r2SCAN meta-GGA predicts that monoclinic CuLa2SrO5 in No. 12 has a volume of 15.8 Å³ per atom.
r2SCAN+rVV10 gives rhombohedral GeSb2S4 in No. 166 a bulk modulus of 41 GPa.